DFT results

| Formula | Symmetry | Case | Theory | Remark | Result |
|---|---|---|---|---|---|
| SrZn2O3 | Immm | - | DFT (r2SCAN) | - | electronic permittivity 4.15; lowest optical vibration at Γ 96 cm⁻¹; highest vibration at Γ, with the longitudinal shift 642 cm⁻¹ |
| alpha-Bi<sub>2</sub>O<sub>5</sub>Se | Aem2 | - | r2SCAN+D4 | - | shear modulus 25 GPa; Young's modulus 64 GPa |
| Th<sub>5</sub>GeAs<sub>4</sub> | Immm | - | DFT (r2SCAN) | - | density 9.28 g/cm³; energy above competing phases 5 meV/atom; cohesive energy 5.98 eV/atom; states at Fermi level 0.61 per eV per atom |
| CuIr<sub>2</sub>Sr<sub>2</sub>Si<sub>3</sub> | Amm2 | spin-orbit: if heavy | Eliashberg theory (on r2SCAN's linear response, with PBEsol's spin-orbit correction) | - | superconducting temperature by isotropic Eliashberg theory 0.2 K; superconducting temperature by anisotropic Eliashberg theory in r2SCAN, with any correction for spin-orbit coupling 0.2 K; electron-phonon coupling λ 0.39; logarithmic mean energy of the phonons that couple in r2SCAN, with any correction for spin-orbit coupling 14.4 meV; Sommerfeld coefficient γ in r2SCAN, with any correction for spin-orbit coupling 11.03 mJ/(mol K²); London penetration depth without defects in r2SCAN, with any correction for spin-orbit coupling 79 nm |
| Ba5LaO6 | C2/m | - | DFT (r2SCAN) | - | net moment 0.00 μB/atom |
| Al<sub>3</sub>GaFe<sub>4</sub> | I4/mmm | - | DFT (r2SCAN) | - | volume 12.8 Å³/atom |
| TaSb<sub>3</sub>O<sub>8</sub> | P-1 | - | DFT (r2SCAN) | - | volume 13.3 Å³/atom |
| MnTi<sub>2</sub>O<sub>10</sub>P<sub>2</sub> | P2<sub>1</sub>/c | temperature: 300, grain: 20, mass of: Mn, mass: 24.3 | Boltzmann equation in r2SCAN+U, with Mn's mass set to 24.3 | without scattering by spins | mean lattice thermal conductivity at 300 K by the Boltzmann equation in r2SCAN+U, with one element's mass changed 4.60 W/(m K); lattice thermal conductivity in its best direction at 300 K by the Boltzmann equation in r2SCAN+U, with one element's mass changed 5.38 W/(m K); lattice thermal conductivity in its worst direction at 300 K by the Boltzmann equation in r2SCAN+U, with one element's mass changed 4.09 W/(m K); ratio of the best direction's lattice thermal conductivity to the worst's at 300 K by the Boltzmann equation in r2SCAN+U, with one element's mass changed 1.32; mean lattice thermal conductivity with one isotope of each element at 300 K by the Boltzmann equation in r2SCAN+U, with one element's mass changed 4.61 W/(m K); lattice thermal conductivity along a at 300 K by the Boltzmann equation in r2SCAN+U, with one element's mass changed 4.94 W/(m K) |